Crystal  Symmetry  System  observed  Method  Remark  Result
Au<sub>2</sub>Al<sub>2</sub>SeS<sub>3</sub>  Pm  -  -  HSE06+D3  -  ω<sub>max</sub>(Γ) of the simulation cell 505.0 cm⁻¹; AuAlS<sub>2</sub>–AuAlSe<sub>2</sub> mixing energy (Pccm endmembers as reference) 1.119 meV per atom
Ta3TiW4  P4/mmm  -  -  HSE06  without LO-TO splitting  highest optical phonon frequency at Γ 271 cm⁻¹
Ta<sub>2</sub>NbWC<sub>3</sub>  R3m  -  -  HISS+SOC  -  average DOS within approximately ±0.2 eV of the Fermi level 0.285 states/eV per atom
MgSe  P4<sub>2</sub>/mnm  ε<sub>biax</sub> = +0.8% in the (100) plane  unstrained MgSe (zinc blende, F-43m): band gap = 4.05 eV (300 K)  M06  -  computed E<sub>g</sub> 4.37 eV
ordered Cd<sub>0.5</sub>Mg<sub>0.5</sub>S  Pmn2<sub>1</sub>  +2.4% uniaxial deformation along [001]  -  CHGNet 0.3.0+D3(BJ) (machine-learned potential)  -  volume 23.7 Å³/atom
InGa<sub>4</sub>N<sub>4</sub>Sb  R3m  -  -  LDA  -  volume 14.5 Å³/atom
Sc<sub>3</sub>B<sub>4</sub>  Immm  -  -  PET-OMAD-S (machine-learned potential)  -  lowest zone-center optical phonon frequency (negative if imaginary) 183.3 cm⁻¹
1T-HfTe<sub>2</sub>  -  -  -  HSE06+D3(BJ)  -  lowest zone-center optical phonon frequency (negative if imaginary) 102.9 cm⁻¹
TlPbTeCl  R3m  -  -  PET-OMAD-S (machine-learned potential)  -  bulk modulus K 28 GPa
ZrGeO4  Cmmm  -  -  rSCAN  -  E<sub>form</sub> -2.72 eV per atom
ordered ZrS<sub>0.5</sub>Se<sub>1.5</sub>  P-1  -  -  r2SCAN  -  hole conductivity effective mass (directional harmonic mean) 0.313 m₀
LaPtSi  I4<sub>1</sub>md  -  -  HSE06  -  average DOS within approximately ±0.2 eV of the Fermi level 0.481 states/eV per atom